{"formula": "argutite (germanium(IV) oxide)", "case": "As_{Ge}–Hᵢ pair, charge +1, spin 1/2, about C1 symmetry, nucleus: O with 2 Ge at 1.86 to 1.93 Å and 1 As at 1.91 Å, 1.91 Å from the atom with the most spin", "xc": "DD-PBE0 on HSE06 geometries", "remark": "this charge is never the stable one", "Fermi contact hyperfine coupling a_iso of ¹⁷O [MHz]": -98.0, "¹⁷O anisotropic hfi parameter (A∥ − a)/2 [MHz]": -18.3, "quadrupolar coupling constant χ of oxygen-17 [MHz]": 8.39, "Voronoi atomic spin population ρ [electrons]": 0.109}
{"formula": "oxygen interstitial close to the amorphous Al₂O₃/amorphous In₃GaZn₂O₈ interface", "case": "2.7 Å into the amorphous In3GaZn2O8 from interface 1, bonded to 1 In + 1 O + 1 Zn at charge +1, bonded to 2 Ga + 1 In at charge -2", "xc": "HSE06", "remark": "one site in one model; shallow levels aren't counted; the defect moves or rebonds away from this site; its depth differs with its charge", "q(E_F = E_VBM), a-In₃GaZn₂O₈ [e]": 1, "equilibrium charge state at E_F = E_C in a-In₃GaZn₂O₈ [e]": -2}
{"formula": "tetragonal Al₃Hf", "sg": "I4/mmm", "case": "freestanding 0.47-nm-thick (112)-oriented thin film, D022 structure, 2 atomic layers", "xc": "PBEsol + non-self-consistent spin-orbit coupling on rescaled r2SCAN geometries", "N(E_F) [states/(eV atom)]": 0.290}
{"formula": "single Bi adatom at a close-packed step of fcc Co(100)", "xc": "transition-state theory on r2SCAN+rVV10 with RPBE's prefactor", "remark": "this method missed its lab check on barriers; the prefactor is assumed, and may be tenfold off", "Γ_ex per path for step descent at 25 °C [s⁻¹]": 0.056, "Γ_ex per path for step descent at 100 °C [s⁻¹]": 28, "Γ_ex per path for step descent at 250 °C [s⁻¹]": 32000, "Γ_ex per path for step descent at 400 °C [s⁻¹]": 1.6e+06}
{"formula": "one Pb atom on free-standing monolayer 1T-PtSe2 with one Se vacancy in the upper face", "xc": "HSE06+rVV10 on r2SCAN+rVV10 geometries", "remark": "not checked against measurements; may not be converged; assumes that the spin changes freely", "crossing barrier from the upper face to the lower face, with the landed adatom as initial state [eV]": 3.02, "E_b(bottom→top) through the sheet, referenced to the landing site [eV]": 2.12}
{"formula": "cubic aluminium arsenide (AlAs)", "sg": "F4̄3m", "case": "in shear on (001) along [100], other stresses relaxed", "xc": "r2SCAN", "strain along the plane normal under 1.4% shear [%]": 0.0, "strain along the plane normal under 3.5% shear [%]": 0.1, "strain along the plane normal under 7% shear [%]": 0.4, "strain along the plane normal under 10.5% shear [%]": 1.0, "strain along the plane normal under 14% shear [%]": 1.8, "strain along the plane normal under 17.5% shear [%]": 2.7}
{"formula": "clean nickel (111) surface", "case": "ordered monolayer of the phosphonic acid C11H26NO3P (R-PO(OH)2 → RPO3H* + ½ H2, R = 11-aminoundecyl), 3.21 molecules per nm², 1 per cell", "xc": "rev-vdW-DF2", "remark": "not checked against measurements; uncertain by about 0.2 μB", "spin moment of the ferromagnetic slab after coating minus that before [μB per molecule]": 0.3}
{"formula": "Si", "sg": "Fd-3m", "case": "Re on Si's site at the 30° Shockley partial, Burgers vector 1/6⟨112⟩, line along ⟨110⟩, glide plane (111), core structure: glide set, with its core atoms paired along the line, one defect per 15.4 Å of line", "xc": "HSE06 on r2SCAN geometries", "remark": "not checked against measurements", "most stable charge state at the dislocation core with the Fermi level at mid-gap [e]": -1, "lowest-formation-energy charge state in the bulk crystal, E_F at midgap [e]": -1, "Fermi level above the bulk VBM at which the defect at the core changes between charge states +1 and 0 [eV]": 0.23, "Fermi level above the bulk VBM at which the defect at the core changes between charge states 0 and -1 [eV]": 0.49, "bulk defect level (0/-1) above E_v [eV]": 0.48}
{"formula": "amorphous 1:4:1 indium-gallium-zinc oxide", "case": "O atom (bonded to 3 Ga; 2.67 Å from the defect) at an O vacancy holding two H (charge +2; as one H on metal and a hydroxyl; the missing O was bonded to 2 Ga and 1 Zn; nearest metals Ga at 1.8 Å, Ga at 1.9 Å, Zn at 2.6 Å, Ga at 2.9 Å and Ga at 3.7 Å)", "xc": "HSE06 on r2SCAN geometries", "remark": "such values missed their lab check; a learned potential made the glass", "¹⁷O quadrupole coupling C_Q (eQV_zz/h) [MHz]": 6.08}
{"formula": "wurtzite GaN", "sg": "P63mc", "case": "P on N's site next to interstitial Li, in its lowest form at each charge", "xc": "DD-r2SCAN", "remark": "not checked against measurements", "Ω_rel for q = +1 with E_F at the valence-band maximum [Å³]": 18.7, "relaxation volume in charge state +1 with the Fermi level at the conduction band minimum [Å³]": 24.8, "formation energy shift per percent of tensile biaxial (001) strain, q = +1, at E_F = E_V [meV/%]": -389, "strain derivative of the defect formation energy for uniaxial stress along [100] (tensile strain positive), charge state +1, E_F at the VBM, minimum over defect orientations [meV/%]": -133, "max ∂E_form/∂ε for [100] uniaxial stress, tension positive, maximum taken over orientations, charge state q = +1, ε_F = VBM [meV/%]": -126}
{"formula": "non-crystalline Ga-Zn oxide of metal composition Ga:Zn = 1:2", "case": "Zn atom (neighbours O at 1.86, 1.91 and 1.94 Å; nearest metal Zn at 2.76 Å; 2.15 Å from the defect) at an O vacancy (charge +2; the missing O was bonded to 3 Zn; nearest metals Zn at 2.1 Å, Zn at 2.7 Å, Zn at 2.7 Å, Ga at 3.2 Å and Zn at 3.3 Å)", "xc": "LAK on r2SCAN geometries", "remark": "such values missed their lab check; a learned potential made the glass; includes a lasting rearrangement of the glass", "⁶⁷Zn quadrupolar coupling constant C_Q [MHz]": 52.1, "electric field gradient asymmetry parameter": 0.30}
{"formula": "clean InP(110) surface", "case": "Cl atom (in Cl3Si; bonded to Si; Cl-Si 2.06 Å; one of 2 alike) of the adsorbed product of the step Si2Cl6 → SiCl3* + SiCl3* (SiCl3 = trichlorosilyl), coverage 0.68 per nm²", "xc": "r2SCAN ΔSCF on r2SCAN+rVV10 geometries", "remark": "not checked against measurements; the product may have lower forms", "Cl 2p3/2 binding energy shift relative to Cl bonded to Si in gas-phase Si₂Cl₆ [eV]": -2.09, "initial-state term of ΔE_B(Cl 2p3/2) relative to Cl attached to Si in Si₂Cl₆ gas [eV]": -0.63, "electronic relaxation part of the chlorine 2p3/2 XPS shift, referenced to Cl attached to Si in Si₂Cl₆ vapour [eV]": -1.46}
{"formula": "pristine (0001) face of the α polymorph of Al₂O₃", "case": "ordered monolayer of the phosphonic acid C7H9O3P (R-PO(OH)2 → RPO3H* + H*, R = benzyl, H* on a surface anion), 3.41 molecules per nm², 2 per cell", "xc": "rev-vdW-DF2", "remark": "this kind of calculation missed its lab check; such tilts were far too large; protons moved, so the layer isn't quite the equation's product; includes a rearrangement of the surface", "mean chain tilt from the substrate normal [deg]": 64.5}
{"formula": "RhO(EtCp) adsorbed on Rh(100)", "xc": "rev-vdW-DF2", "remark": "a bond is so stretched that an adsorbate may be little more than its pieces", "q_ads (Bader) [e]": -0.60, "work function change upon adsorption at one adsorbate per 1.16 nm² [eV]": -0.90, "highest harmonic vibrational frequency of the adsorbate [1/cm]": 3075}
{"formula": "amorphous In-Zn oxide (In:Zn = 1:1)", "case": "In atom (with a share of the trapped electrons; neighbours O at 2.07, 2.12 and 2.35 Å; nearest metal Zn at 2.63 Å; 3.38 Å from the defect) at interstitial H (charge -1; as a hydroxyl; nearest metals Zn at 2.4 Å, Zn at 2.5 Å, Zn at 2.6 Å, Zn at 2.8 Å and In at 3.3 Å)", "xc": "r2SCAN ΔSCF", "remark": "not checked against measurements; a learned potential made the glass; it may ionize in a larger cell; metals trap two of the electrons, and in HSE06 such forms are almost never as stable as charge +1; without the cell's charged background, about 0.2 eV higher per unit of positive charge", "In 3d core-level binding energy shift relative to the In average in the defect-free film [eV]": -0.96}
{"formula": "B- and P-doped silica glass with B:P:Si = 3:2:14 (simulated as Si₂₈B₆P₄O₇₅)", "case": "reaction Si-O + HBr → Si-Br + H-O of one molecule with one Si-O bond, at the bond with the lowest transition state found", "xc": "r2SCAN on r2SCAN+rVV10 geometries", "remark": "barely checked against measurements; the glass is a bond-switching model; probably about 0.2 eV too low, to judge by coupled cluster on molecules; a higher saddle may lie on the way", "ΔE‡ relative to the molecule's lowest minimum beside the bond [eV]": 1.05}